DFT results

[PBEsol ΔSCF on r2SCAN+rVV10 geometries] HfO₂(-111) (monoclinic, hydroxylated, 2.3 terminal OH nm⁻² + 2.3 bridging OH nm⁻²), surface Hf atom (bonded to 6 O, and to N of the adsorbate; 1.8 Å below the adsorbate-free surface's top heavy atom) beside intact adsorbed NH3, coverage 0.76 per nm² (remark: its lab check passed, but had no case like this; less sure for a transition metal in a compound): hafnium 4f7/2 core-electron binding energy shift (ΔCEBE) from the same level in the substrate = 0.12 eV
[PBEsol ΔSCF on r2SCAN+rVV10 geometries] dimerized Si(100) (2×1) fully covered by OH/H pairs, one per dimer, with the OH groups in line along one side of the row, Hf atom (bonded to 4 F, and to 2 O of the surface) of intact adsorbed HfF4, coverage 0.85 per nm² (remark: not checked against measurements; less sure, as electrons probably drifted into a level that the hole pulls down; less sure for a transition metal in a compound): EB(Hf 4f7/2) − EB(Hf 4f7/2 of Hf bonded to 4 F in gas-phase HfF₄) = -3.41 eV
[HSE06 ΔSCF on r2SCAN+rVV10 geometries] Ge(100)-(2×1), with one H on each dimer atom, Hf atom (in C6H18HfN3; bonded to 3 N, and to Ge of the surface) of the adsorbed product of the step Ge-H* + Hf(NMe2)4 → Ge-Hf(NMe2)3* + HNMe2, coverage 0.78 per nm² (remark: not checked against measurements; the product may have lower forms; less sure, as electrons probably drifted into a level that the hole pulls down; less sure for a transition metal in a compound): Hf 4f7/2 core-level binding energy shift relative to hafnium bonded to 4 nitrogen atoms in gas-phase tetrakis(dimethylamido)hafnium = -0.22 eV
[PBEsol ΔSCF on r2SCAN+rVV10 geometries] clean TiN(100) surface, Hf atom (bonded to 4 Cl, and to N of the surface) of intact adsorbed HfCl4, coverage 0.86 per nm² (remark: not checked against measurements; less sure for a transition metal in a compound): Hf 4f7/2 binding energy shift relative to Hf bonded to 4 Cl in gas-phase HfCl₄, with the work function of the adsorbate-free surface added = -5.24 eV
[HSE06 ΔSCF on r2SCAN+rVV10 geometries] a-SiO₂ functionalized with OH at 4.1 groups/nm², Hf atom (in Cl2Hf; bonded to 2 Cl, and to 2 O of the surface) of the adsorbed product of the step O-H* + O-HfCl3* → (O)2HfCl2* + HCl (earlier: HfCl4 binds at O-H and loses Cl as HCl), coverage 0.69 per nm² (remark: not checked against measurements; one small patch, and a learned potential made the glass; the surface is metastable, as it has a lower form; the product may have lower forms; less sure for a transition metal in a compound): EB(Hf 4f7/2) − EB(Hf 4f7/2 of Hf bonded to 4 Cl in gas-phase HfCl₄) = -0.93 eV
[RPBE ΔSCF on r2SCAN+rVV10 geometries] bare (0001)-oriented ruthenium surface, Hf atom (bonded to 3 N and 5 C) of intact adsorbed HfCp(NMe2)3, coverage 0.99 per nm² (remark: not checked against measurements; less sure for a transition metal in a compound): core-level Hf 4f7/2 binding-energy shift (relative to Hf bonded to 3 N and 5 C in gaseous HfCp(NMe2)3, after adding the adsorbate-free surface's work function) = 0.34 eV
[r2SCAN ΔSCF on r2SCAN+rVV10 geometries] NH₂/NH-terminated a-Si₃N₄ (4.3 NH₂ nm⁻², 4.3 NH nm⁻²), Hf atom (bonded to 4 O, and to 2 N of the surface) of intact adsorbed Hf(OMe)4, coverage 0.86 per nm² (remark: not checked against measurements; one small patch, and a learned potential made the glass; the surface is metastable, as it has a lower form; less sure for a transition metal in a compound): core-level Hf 4f7/2 binding-energy shift (relative to Hf bonded to 4 O in gaseous Hf(OMe)4) = -1.14 eV, initial-state part of the Hf 4f7/2 shift (relative to Hf bonded to 4 O in gaseous Hf(OMe)4) = 0.11 eV, final-state (screening) part of the Hf 4f7/2 shift (relative to Hf bonded to 4 O in gaseous Hf(OMe)4) = -1.25 eV
[r2SCAN ΔSCF on r2SCAN+rVV10 geometries] clean (100) facet of the cubic polymorph of TaN (distorted structure), Hf atom (bonded to 3 N and 5 C, and to N of the surface) of intact adsorbed HfCp(NMe2)3, coverage 0.65 per nm² (remark: not checked against measurements; the thin slab distorts; the surface is metastable, as it has a lower form; the slab is probably too thin, so it may be 0.4 eV off; a bond of the surface opens; less sure for a transition metal in a compound): core-level Hf 4f7/2 binding-energy shift (relative to Hf bonded to 3 N and 5 C in gaseous HfCp(NMe2)3, after adding the adsorbate-free surface's work function) = -1.39 eV, initial-state part of the Hf 4f7/2 shift (relative to Hf bonded to 3 N and 5 C in gaseous HfCp(NMe2)3, after adding the adsorbate-free surface's work function) = 1.23 eV, final-state (screening) part of the Hf 4f7/2 shift (relative to Hf bonded to 3 N and 5 C in gaseous HfCp(NMe2)3, after adding the adsorbate-free surface's work function) = -2.62 eV
[PBEsol ΔSCF on r2SCAN+rVV10 geometries] Si₀.₅Ge₀.₅(100)(2×1) surface with one hydrogen atom bonded to each end of every dimer, Hf atom (bonded to H and 4 Br) of intact adsorbed HfBr4, coverage 0.82 per nm² (remark: not checked against measurements; one random arrangement of the alloy; less sure, as electrons probably drifted into a level that the hole pulls down; less sure for a transition metal in a compound): EB(Hf 4f7/2) − EB(Hf 4f7/2 of Hf bonded to 4 Br in gas-phase HfBr₄) = -1.80 eV